Calculated properties

ZnSnN2 (P-6m2), +1% uniaxial strain along [1-100] / DFT (PBEsol) / mean transverse strain: -0.361 %
ordered W<sub>0.5</sub>Mo<sub>0.5</sub>S<sub>0.5</sub>Se<sub>1.5</sub> (P3m1, no. 156), ε_[11-20] = -0.8%, uniaxial / PBE+D3(BJ) / mean transverse strain: 0.138 %